When palladium in an interstitial position in HfO4Zr [P-1] (alloy with ordered site occupancies) is calculated with r2SCAN meta-GGA, the Bader charge of the Pd atom (defect charge +3) is 1.06 e, the Bader charge of the Pd atom (defect charge +2) is 0.78 e, the Bader charge of the Pd atom (defect charge +1) is 0.45 e, the Bader charge of the Pd atom (defect charge 0) is 0.05 e, the Bader charge of the Pd atom (defect charge -2) is -0.60 e and the Bader charge of the Pd atom (defect charge -3) is -0.72 e.

We ran r2SCAN meta-GGA on palladium in an interstitial position in O4SiZr [I41/amd] and found that its Bader charge of the Pd atom (defect charge +4) is 1.40 e, its Bader charge of the Pd atom (defect charge +3) is 1.14 e, its Bader charge of the Pd atom (defect charge +1) is 0.47 e, its Bader charge of the Pd atom (defect charge 0) is -0.02 e, its Bader charge of the Pd atom (defect charge -2) is -0.71 e and its Bader charge of the Pd atom (defect charge -3) is -0.82 e.